Computed values

When Ba3GeO5 in I4/mcm, #140 is calculated with r2SCAN, the heat of formation is -2.7 eV atom⁻¹. We ran r2SCAN on BaAg2SnF8 in P2/m, #10 and found that its heat of formation is -2.6 eV atom⁻¹. When KRu2(P2O7)2 in P-1 is calculated with r2SCAN, the heat of formation is -2.0 eV atom⁻¹. When Rb2NaFeOF5 in I4mm, #107 is calculated with r2SCAN+U, the heat of formation is -2.6 eV atom⁻¹. We ran r2SCAN on Cs2Cu3SnF12 in P2_1/c, #14 and found that its heat of formation is -2.4 eV atom⁻¹. When La3Ir3Ga2 in Cmcm, #63 is calculated with r2SCAN, the heat of formation is -0.8 eV atom⁻¹. We ran r2SCAN+rVV10 on C8H5BF3IO4 in P-1, #2 and found that its heat of formation is -0.7 eV atom⁻¹. When BiAuSe2 in R-3m is calculated with r2SCAN+rVV10, the heat of formation is -0.1 eV atom⁻¹. When LaMg9Rh2 in I4_1/amd, #141 is calculated with r2SCAN, the heat of formation is -0.3 eV atom⁻¹. We ran r2SCAN on Na3Mn2USe6 in C2/m, #12 and found that its heat of formation is -1.3 eV atom⁻¹. When RbNpPo2 in R-3m, #166 is calculated with r2SCAN+rVV10, the heat of formation is -1.2 eV atom⁻¹. When InZrCl5 in C2/c is calculated with r2SCAN+rVV10, the heat of formation is -1.8 eV atom⁻¹. When C5H12ClNO2 in P2_1, #4 is calculated with r2SCAN+rVV10, the heat of formation is -0.5 eV atom⁻¹. We ran r2SCAN on YScZnGa in F-43m, #216 and found that its heat of formation is -0.5 eV atom⁻¹. When MgAu6Ga in P4/mmm, #123 is calculated with r2SCAN, the heat of formation is -0.2 eV atom⁻¹. We ran r2SCAN on ZrTiCSe in P-6m2, #187 and found that its heat of formation is -1.3 eV atom⁻¹. We ran r2SCAN on Pd5Ga3 in Cmmm, #65 and found that its heat of formation is -0.6 eV atom⁻¹. When VP2H8Br6 in I4/m is calculated with r2SCAN+rVV10, the heat of formation is -0.5 eV atom⁻¹. When SrPd2In2 in P4/nmm is calculated with r2SCAN, the heat of formation is -0.7 eV atom⁻¹. When C6H6ClCuNO3 in P-1, #2 is calculated with r2SCAN+rVV10, the heat of formation is -0.5 eV atom⁻¹. We ran r2SCAN on MnPd4Cu2Te in R-3m, #166 and found that its heat of formation is -0.2 eV atom⁻¹. We ran r2SCAN on Y2MnPt3Si4 in P-4m2 and found that its heat of formation is -1.1 eV atom⁻¹. When Ca8Mn3N8 in C2/m, #12 is calculated with r2SCAN, the heat of formation is -1.0 eV atom⁻¹. When Sr2AgIn3Sn4 in P-4m2, #115 is calculated with r2SCAN, the heat of formation is -0.3 eV atom⁻¹. We ran r2SCAN+rVV10 on C16H10CuN12 in P-1 and found that its heat of formation is 0.2 eV atom⁻¹. When HfNiRhIr in Pmmm, #47 is calculated with r2SCAN, the heat of formation is -0.7 eV atom⁻¹. When Fe3NiPt6 in P2_1/m, #11 is calculated with r2SCAN, the heat of formation is -0.2 eV atom⁻¹. We ran r2SCAN on KPa2S3 in P6_3/mmc, #194 and found that its heat of formation is -1.8 eV atom⁻¹. We ran r2SCAN+U on CsKPuBr6 in Cc and found that its heat of formation is -1.8 eV atom⁻¹. When Mg7Bi5 in C2/m, #12 is calculated with r2SCAN+rVV10, the heat of formation is -0.2 eV atom⁻¹. We ran r2SCAN on Ir3ZnGa2 in P4/mmm, #123 and found that its heat of formation is -0.4 eV atom⁻¹. We ran r2SCAN on Y3Ga5S12 in Ia-3d, #230 and found that its heat of formation is -1.4 eV atom⁻¹.